When FrI5K4 (space group Immm) is calculated with r²SCAN+rVV10, the volume is 46.6 Å³/atom.
We ran DFT-r2SCAN on Ba2GeO6Zr (space group Fm-3m) and found that its electron effective mass is 0.46 m_e.
When AgBaMg3 (space group P2_1/m) is calculated with DFT-r2SCAN, the elastic constant (C46) is -2.8 GPa.
When GeP4SnZn2 (space group I-4) is calculated with DFT-r2SCAN, the hole mass (in the ab plane) is 0.42 m_e and the hole mass (along c) is 0.40 m_e.
When Cl4CrCs2 (space group I4/mmm) is calculated with r²SCAN+U+rVV10, the states at the Fermi level per eV per atom of its element (Cr 3d) is 0.48 and the states at the Fermi level per eV per atom of its element (Cl 3p) is 0.036.
When BeErF6Rb (space group P2_1/m) is calculated with DFT-r2SCAN, the volume is 13.4 Å³/atom.
We ran DFT-r2SCAN on CrRuTaTi (space group P4mm) and found that its quadrupole coupling size (Ta) is 30.5 MHz, its highest NQR line (Ta) is 6.53 MHz, its field gradient Vzz (Cr) is 1.82 ×10²¹ V/m², its field gradient's asymmetry (Cr) is 0.00, its quadrupole coupling size (Cr) is 6.61 MHz and its highest NQR line (Cr) is 3.30 MHz.
We ran DFT-HSE06 on AlAs3Ca3 (space group Pnma) and found that its calculated least direct gap is 1.35 eV and its calculated band gap with spin-orbit coupling is 1.28 eV.